Computed values

NbCoTe2 (P3m1), neutral Nb-on-Te antisite (4-fold site), 36-atom cell / r2SCAN+rVV10 / total spin magnetic moment of the cell: 5 μB / maximum local spin moment: 2.258 μB
AsNbO4 (P21), Ge substituting for As, 1 in 4 / HLE16 / total spin magnetic moment of the cell: 1.001 μB / maximum local spin moment: 0.437 μB